Simulation summary

According to r2SCAN meta-GGA, Li2PuN2 (P-3m1) has a Li–N nearest-neighbor distance of 2.07 Å and a Pu–N nearest-neighbor distance of 2.37 Å. According to r2SCAN meta-GGA, Ag$_4$Al$_2$MgSr (R$\bar{3}$m, rhombohedral) has a principal EFG component V$_{zz}$ at the Sr site of -1.28 ×10²¹ V/m², a (V$_{xx}$ − V$_{yy}$)/V$_{zz}$ at the Sr site of 0.00, a magnitude of the Sr quadrupole coupling constant of 9.45 MHz, a highest ν$_{NQR}$(Sr) of 1.57 MHz, a principal EFG component V$_{zz}$ at the Mg site of 0.07 ×10²¹ V/m² and a (V$_{xx}$ − V$_{yy}$)/V$_{zz}$ at the Mg site of 0.00. At the r2SCAN+rVV10 level, Mg$_2$Se$_6$Tl$_2$U (C2/m, monoclinic) shows a principal EFG component V$_{zz}$ at the U site of -3.52 ×10²¹ V/m² and a (V$_{xx}$ − V$_{yy}$)/V$_{zz}$ at the U site of 0.43. At the r2SCAN meta-GGA level, Ba$_3$In$_4$Sn$_7$ (C2/m, monoclinic) shows a plasma energy ħω_p of 3.39 eV, a v$_F$,rms of 6.30 ×10⁵ m/s, a ρλ of 29.4 ×10⁻¹⁶ Ω m², a minimum plasma frequency of 1.98 eV, a largest principal plasma frequency of 4.04 eV and a best-axis ρλ of 22.8 ×10⁻¹⁶ Ω m². According to r2SCAN meta-GGA, Rh2CuGe (P4/mmm) has a DOS at the Fermi level of 0.55 per eV per atom. According to r2SCAN meta-GGA, CoIrRbS$_3$ (P2$_1$/m, monoclinic) has a magnitude of the Co spin magnetic moment with spin-orbit coupling of 2.10 μB. According to r2SCAN meta-GGA, Mg$_2$Nb$_2$O$_8$Sn (C2/c, monoclinic) has a Bader partial charge averaged over Mg sites of 1.76 e, a Bader partial charge averaged over Sn sites of 1.59 e, a Bader partial charge averaged over Nb sites of 2.81 e and a Bader partial charge averaged over O sites of -1.34 e. At the HSE06 hybrid DFT level, Ca$_2$CrMgN$_4$ (Pmn2$_1$, orthorhombic) shows a calculated E$_g$ of 2.6 eV. According to r2SCAN meta-GGA, KAlF4 (P4/mbm) has an electron effective mass of 0.55 m_0. According to HSE06 hybrid DFT, O$_6$PSrV (P2$_1$/c, monoclinic) has a calculated E$_g$ of 4.1 eV. At the r2SCAN+rVV10 level, Br$_3$Cl$_6$Cs$_3$Sb$_2$ (P$\bar{3}$m1, trigonal) shows a principal EFG component V$_{zz}$ at the Sb site of -5.47 ×10²¹ V/m², a (V$_{xx}$ − V$_{yy}$)/V$_{zz}$ at the Sb site of 0.00, a magnitude of the Sb quadrupole coupling constant of 71.9 MHz, a highest ν$_{NQR}$(Sb) of 21.6 MHz, a principal EFG component V$_{zz}$ at the Br site of 25.2 ×10²¹ V/m² and a (V$_{xx}$ − V$_{yy}$)/V$_{zz}$ at the Br site of 0.07. At the r2SCAN+U level, MgNiGeO4 (Imma) shows a mean atomic volume of 10 A^3/atom. According to r2SCAN meta-GGA, GaMgNi$_2$ (Fm$\bar{3}$m, cubic) has a bulk modulus of 138 GPa. At the r2SCAN meta-GGA level, As$_4$Ir$_3$La$_2$Ru (P$\bar{4}$m2, tetragonal) shows a calculated E$_g$ of 0.0 eV. At the r2SCAN+rVV10 level, Fr$_2$O$_4$TaTl (Imm2, orthorhombic) shows an energy above the ground-state hull of 19 meV/atom, a D$_{calc}$ of 7.55 g cm⁻³ and a formation enthalpy with spin-orbit coupling of -2.202 eV atom⁻¹. According to r2SCAN+rVV10, AgBaSb (P6$_3$/mmc, hexagonal) has a rate of change of the band gap with pressure of -22.9 meV/GPa, a calculated V(dE_g/dV) of 1.00 eV and a bulk modulus B of 43.6 GPa. According to r2SCAN meta-GGA, Co$_5$LaP$_3$ (Cmcm, orthorhombic) has a saturation magnetic polarisation J$_s$ of 0.32 T and an electron spin polarisation at ε$_F$ of 32 %. At the HSE06 hybrid DFT level, O$_7$S$_2$Sr$_2$ (Cm, monoclinic) shows a calculated direct gap E$_g$^dir of 6.69 eV and a calculated band gap with SOC of 6.64 eV. At the r2SCAN meta-GGA level, SbSc$_8$ (I4/mmm, tetragonal) shows a DOS at the Fermi level of 1.13 per eV per atom. According to r2SCAN meta-GGA, CdEr$_2$Ge$_2$ (P4/mbm, tetragonal) has a number of electrons in occupied 5d states per Er atom of 2.3, a centre of gravity of the occupied Er 5d states with respect to the Fermi energy of -2.52 eV, a number of electrons in occupied 4d states per Cd atom of 9.9, a centre of gravity of the occupied Cd 4d states with respect to the Fermi energy of -9.28 eV, a number of electrons in occupied 4s states per Ge atom of 1.4 and a centre of gravity of the occupied Ge 4s states with respect to the Fermi energy of -9.08 eV. At the r2SCAN+rVV10 level, La2SiTe (P63/mmc) shows an imaginary part of the interband dielectric function at 0.5 eV of 12, an imaginary part of the interband dielectric function at 0.75 eV of 10, an imaginary part of the interband dielectric function at 1 eV of 11, an imaginary part of the interband dielectric function at 1.25 eV of 9.6, an imaginary part of the interband dielectric function at 1.5 eV of 12 and an imaginary part of the interband dielectric function at 2 eV of 7.0. According to r2SCAN+U, GdNpO$_4$ (P4/mmm, tetragonal) has a number of electrons in occupied 5d states per Gd atom of 1.1, a band center ε_5d − E$_{VBM}$ of occupied Gd states of -3.40 eV, a number of electrons in occupied 4f states per Gd atom of 7.1, a band center ε_4f − E$_{VBM}$ of occupied Gd states of -2.62 eV, a number of electrons in occupied 6d states per Np atom of 1.4 and a band center ε_6d − E$_{VBM}$ of occupied Np states of -4.00 eV. According to r2SCAN meta-GGA, the 193Ir Mössbauer parameters of B$_2$Ir$_5$MgTi$_2$ (P4/mbm, tetragonal) has an average isomer shift relative to Ir metal of 0.05 mm/s. At the r2SCAN+rVV10 level, BaBr$_6$CaMg (P$\bar{3}$1c, trigonal) shows an electron effective mass of 0.41 m_0.